Simulation summary

With rev-vdW-DF2//r2SCAN+rVV10, we obtain for acetone adsorbed on amorphous SiO2 with 4.1 F per nm² (coverage 0.69 per nm², intact) (remark: not checked against measurements; one small patch, and a learned potential made the glass; the surface is metastable, as it has a lower form; at best metastable, as a reacted form is lower in r2SCAN+rVV10) a ΔE_ads (negative means binding) of -0.54 eV.
Calculations on an In atom (bonded to 5 O at 2.05 to 2.39 Å) in melt-quenched amorphous InGaZnO4 (quench rate 270 K/ps) (quenched sample no. 2, free of defects) with r2SCAN with semicore states (remark: such values missed their lab check, which had only other elements; a learned potential made the glass) yield a quadrupole coupling constant C_Q of ¹¹⁵In of -271 MHz.